An N atom (bonded to 2 C, and to 2 Mo of the surface) of intact adsorbed imidazole on O(2×1)/Mo(110) with threefold-hollow adsorption at θ_O = 0.5 (coverage 0.89 per nm²) was studied in PBEsol ΔSCF on r2SCAN+rVV10 geometries (remark: not checked against measurements; at best metastable, as a reacted form is lower), where its core-level N 1s binding-energy shift (relative to N bonded to 2 C in gaseous imidazole, after adding the adsorbate-free surface's work function) equals 0.54 eV.